DFT results

Crystal; Case; Method; Remark; Result
low-density non-crystalline InGaZnO₄ (mass density 5.53 g/cm³); Ga atom (bonded to 5 O at 1.81 to 2.28 Å), defect-free, quenched sample 7; HSE06 on r2SCAN geometries; "such values missed their lab check; a learned potential made the glass"; gallium-71 quadrupolar coupling C_Q -17.3 MHz
glassy Ga₂O₃; "Ga atom (neighbours O at 1.84, 1.92 and 1.97 Å; H at 1.52 Å; nearest metal Ga at 2.89 Å; 1.52 Å from the defect) at interstitial H (charge -1; as H on metal; nearest metals Ga at 1.5 Å, Ga at 2.3 Å, Ga at 3.0 Å, Ga at 3.4 Å and Ga at 3.5 Å)"; LAK on r2SCAN geometries; "such values missed their lab check; a learned potential made the glass; usually not the lowest form at this charge; includes a lasting rearrangement of the glass; the sign means little, as η is near 1"; "gallium-71 quadrupolar coupling C_Q -29.6 MHz; η (EFG) 0.97"
amorphous In-Ga-Zn oxide (In:Ga:Zn = 1:2:1); Ga atom (bonded to 4 O at 1.80 to 1.87 Å), defect-free, quenched sample 4; HSE06 on r2SCAN geometries; "such values missed their lab check; a learned potential made the glass"; gallium-71 quadrupolar coupling C_Q 12.1 MHz
amorphous multicomponent oxide with In, Ga and Zn cations in a mole ratio of 1:3:2; Ga atom (bonded to 4 O at 1.83 to 1.91 Å), defect-free, quenched sample 7; r2SCAN with semicore states; "such values missed their lab check; a learned potential made the glass"; gallium-71 quadrupolar coupling C_Q -15.1 MHz